Computed values

Compound & Case & Method & Remark & E_B(Rh 3d5/2) (E_F = 0, calibrated to one experimental line) [eV] & Rh 3d5/2 BE shift from the substrate signal [eV] & ΔBE_initial(Rh 3d5/2) vs. substrate peak [eV] & Final-state term of ΔE_B(Rh 3d5/2) relative to the substrate peak [eV] \\
\hline
clean (111) surface of rhodium & surface Rh atom (bonded to 9 Rh, and to O of the adsorbate; 0.1 Å above the adsorbate-free surface's top heavy atom) beside intact adsorbed AlMe2(OiPr), coverage 1.01 × 10¹⁴ cm⁻² & r²SCAN ΔSCF on r²SCAN+rVV10 geometries & its lab check passed, but had no case like this; partly dissociated, with a bond stretched by over 18%; at best metastable, as a reacted form is lower & 307.18 & -0.04 & -0.13 & 0.09 \\